monoclinic HfO2 [P21/c], Pd on Hf's site, charge 0
functional: r2SCAN
remark: such values missed their lab check
initial-state O 1s core-level binding energy shift relative to the defect-free crystal for an atom 2.0 Å from the defect center (4th highest value among 4 inequivalent site types at that distance): 0.46 eV
initial-state ΔBE(O 1s) w.r.t. perfect crystal (one atom at r = 2.0 Å from defect center, 3rd highest value of 4 site types at this r): 0.63 eV
O 1s BE shift vs. defect-free bulk in the initial-state approximation (single atom 2.0 Å from the defect centre, 2nd highest in value of 4 environments at this distance): 0.75 eV
oxygen 1s initial-state core-level shift (CLS) in binding energy with respect to the pristine crystal, for the one atom with the highest value among 4 inequivalent types 2.0 Å from the center of the defect: 1.05 eV
O 1s EB(defective) − EB(pristine) in the initial-state picture for an atom 2.1 Å from the defect centre: 0.35 eV
O 1s EB(defective) − EB(pristine) in the initial-state picture for an atom 2.2 Å from the defect centre: 0.18 eV

sapphire (Al2O3), rhodium interstitial, charge state -1
functional: r2SCAN
remark: such values missed their lab check
O 1s EB(defective) − EB(pristine) in the initial-state picture for an atom 1.0 Å from the defect centre: -1.12 eV
O 1s EB(defective) − EB(pristine) in the initial-state picture for an atom 2.7 Å from the defect centre: -0.30 eV
initial-state O 1s core-level binding energy shift relative to the defect-free crystal for an atom 2.8 Å from the defect center (4th highest value among 4 inequivalent site types at that distance): -0.73 eV
initial-state ΔBE(O 1s) w.r.t. perfect crystal (one atom at r = 2.8 Å from defect center, 3rd highest value of 4 site types at this r): -0.54 eV
O 1s BE shift vs. defect-free bulk in the initial-state approximation (single atom 2.8 Å from the defect centre, 2nd highest in value of 4 environments at this distance): -0.29 eV
oxygen 1s initial-state core-level shift (CLS) in binding energy with respect to the pristine crystal, for the one atom with the highest value among 4 inequivalent types 2.8 Å from the center of the defect: -0.13 eV

alpha-quartz SiO2, aluminum atom occupying a silicon lattice site paired with a sulfur atom occupying an oxygen lattice site, charge state -1
functional: r2SCAN
remark: such values missed their lab check
oxygen 1s initial-state core-level shift (CLS) in binding energy with respect to the pristine crystal, for the one atom with the lower value among 2 inequivalent types 2.2 Å from the center of the defect: -2.09 eV
initial-state chemical shift of the oxygen 1s binding energy, referenced to the perfect lattice, for the atom with the higher value of 2 distinct kinds lying 2.2 Å from the centre of the defect: -2.01 eV
O 1s EB(defective) − EB(pristine) in the initial-state picture for an atom 2.4 Å from the defect centre: -1.94 eV
Si 2p EB(defective) − EB(pristine) in the initial-state picture for an atom 2.6 Å from the defect centre: -1.13 eV
Si 2p EB(defective) − EB(pristine) in the initial-state picture for an atom 3.1 Å from the defect centre: -1.23 eV
O 1s EB(defective) − EB(pristine) in the initial-state picture for an atom 3.2 Å from the defect centre: -0.91 eV